When Cu₂ZnSiSe₂S₂ (Fmm2) is calculated with r²SCAN, the Kurtz–Perry effective second-harmonic generation coefficient dKP is 12.3 pm/V, the maximum second-order NLO coefficient d for co-polarized fundamental and SH waves is 21.3 pm/V and the Miller's ratio is 0.045 pm/V.
When BaPd(IO₃)₄ (P1) is calculated with r²SCAN, the Kurtz–Perry effective second-harmonic generation coefficient dKP is 7.31 pm/V, the maximum second-order NLO coefficient d for co-polarized fundamental and SH waves is 16.1 pm/V and the Miller's ratio is 0.305 pm/V.
We ran r²SCAN on ZrTe5 (Cm) and found that its Kurtz–Perry effective second-harmonic generation coefficient dKP is 438 pm/V, its maximum second-order NLO coefficient d for co-polarized fundamental and SH waves is 1009 pm/V and its Miller's ratio is 0.050 pm/V.
We ran r²SCAN on CdGeN₂ (cadmium germanium nitride) (I-42d) and found that its Kurtz–Perry effective second-harmonic generation coefficient dKP is 1.72 pm/V, its maximum second-order NLO coefficient d for co-polarized fundamental and SH waves is 2.35 pm/V and its Miller's ratio is 0.012 pm/V.
When Ba₂Cu₂SeSF₂ (P4mm) is calculated with r²SCAN, the Kurtz–Perry effective second-harmonic generation coefficient dKP is 0.29 pm/V, the maximum second-order NLO coefficient d for co-polarized fundamental and SH waves is 0.36 pm/V and the Miller's ratio is 0.004 pm/V.
When POF (P2₁) is calculated with r²SCAN, the Kurtz–Perry effective second-harmonic generation coefficient dKP is 2.57 pm/V, the maximum second-order NLO coefficient d for co-polarized fundamental and SH waves is 4.45 pm/V and the Miller's ratio is 0.533 pm/V.
When Y₃CuSiSe₇ (P6₃) is calculated with r²SCAN, the Kurtz–Perry effective second-harmonic generation coefficient dKP is 4.97 pm/V, the maximum second-order NLO coefficient d for co-polarized fundamental and SH waves is 9.10 pm/V and the Miller's ratio is 0.015 pm/V.
We ran r²SCAN on La3Y13O24 (P1) and found that its Kurtz–Perry effective second-harmonic generation coefficient dKP is 0.23 pm/V, its maximum second-order NLO coefficient d for co-polarized fundamental and SH waves is 0.35 pm/V and its Miller's ratio is 0.010 pm/V.
When Li₄Al₃Ge₃O₁₂I (P-43n) is calculated with r²SCAN, the Kurtz–Perry effective second-harmonic generation coefficient dKP is 0.66 pm/V, the maximum second-order NLO coefficient d for co-polarized fundamental and SH waves is 0.90 pm/V, the RI is 1.632 and the Miller's ratio is 0.143 pm/V.
We ran r²SCAN on Cu₂MgSiSe₄ (I-42m) and found that its Kurtz–Perry effective second-harmonic generation coefficient dKP is 13.8 pm/V, its maximum second-order NLO coefficient d for co-polarized fundamental and SH waves is 18.9 pm/V and its Miller's ratio is 0.058 pm/V.
We ran r²SCAN on AgInS2 (Pna21) and found that its Kurtz–Perry effective second-harmonic generation coefficient dKP is 6.92 pm/V, its maximum second-order NLO coefficient d for co-polarized fundamental and SH waves is 14.7 pm/V and its Miller's ratio is 0.043 pm/V.
When the barium zirconium titanium oxide Ba₄ZrTi₃O₁₂ (I4mm) is calculated with r²SCAN, the Kurtz–Perry effective second-harmonic generation coefficient dKP is 6.76 pm/V, the maximum second-order NLO coefficient d for co-polarized fundamental and SH waves is 8.10 pm/V and the Miller's ratio is 0.086 pm/V.